Calculated properties

## AlBN2 in I-42d
HSE06 hybrid DFT results
net magnetization: 0.00 μ_B/atom

## BaTlBi in F-43m
r2SCAN+rVV10 results
net magnetization: 0.00 μ_B/atom

## Ag4CdSn in Amm2
DFT (PBEsol) results
net magnetization: 0.00 μ_B/atom

## Gd3LuGe4O14 in R-3m
r2SCAN meta-GGA results
remark: the magnetic order is undecided
net magnetization: 0.32 μ_B/atom